DFT results

With DFT-PBE, we obtain for ordered Ba0.5Sr0.5HfO3 in No. 123 (+1% strain applied along the [010] axis) an electron effective mass of 0.48 electron masses.
Calculations on ordered Hf0.25Ti0.75O2 in No. 6 (+1% (001) biaxial strain) with SCAN yield an electron effective mass of 1.46 electron masses.